Task: estimate the LAK on r2SCAN geometries result for a Zn atom (bonded to 4 O; 3.53 Å from the defect) at an O vacancy holding one H (charge +1; as H on metal; the missing O was bonded to 3 In; nearest metals In at 1.7 Å, In at 2.0 Å, In at 3.3 Å, Zn at 3.5 Å and In at 3.6 Å) in a-InZnO (In:Zn = 2:1) (remark: such values missed their lab check; a learned potential made the glass; includes a lasting rearrangement of the glass).
Answer: ⁶⁷Zn quadrupole coupling constant (C_Q) 7.1 MHz

Q: What does HSE06-D3(BJ)//r2SCAN+rVV10 give for the reaction Ga* + 3 F* + 2 SiH4(g) → Ga vacancy + GaH2F(g) + 2 SiH3F(g) at a top Ga atom (originally bonded to 5 F) on fivefold site of GaF3(01-12) (surface unit cell of 2.01 nm²) (remark: r2SCAN+rVV10 missed its lab check on which materials etch)?
A: The overall energy of reaction per atom etched is 3.01 eV.

Q: What does binary-encounter-Bethe (BEB) theory on G0W0 levels//ωB97X-D3(BJ) give for gaseous RhCl4 (name: rhodium tetrachloride) (remark: not checked against measurements)?
A: The peak electron-impact TICS is 18.8 Å² and the electron energy at which the ionization cross section peaks is 72 eV.

Task: estimate the harmonic transition-state theory on RPBE//rev-vdW-DF2 result for the elementary step *H2O2 → 2 *OH on Mo(110) in the presence of 2.9 preadsorbed (CH3)3CN species per nm² (1.75 nm² surface supercell) (remark: no saddle, as the path falls straight to the products; may be too fast, as any rise to the separated fragments isn't counted; a reactant or product has no intact minimum).
Answer: log10 of the reverse rate constant in s⁻¹ at 300 °C, per site at unit coverages -29.2